Simulation summary

[HSE06 hybrid DFT] wurtzite SiC, Ti_Si: acceptor ionization energy (0/-) = 2.86 eV, transition level ε(0/-) measured down from the CBM = 0.30 eV [observed: SiC (4H, P63mc): defect level below the conduction band = 0.16 eV (single crystal, for Ti, ionized acceptor, cubic site), defect level below the conduction band = 0.16 eV (for Ti, acceptor)]
[r²SCAN+rVV10 with HSE06 band edges] rhombohedral KTbS2 in #166, H_i (remark: 4f levels left out): transition level ε(+/-) measured from the VBM = 2.03 eV, transition level ε(+/-) measured down from the CBM = 1.17 eV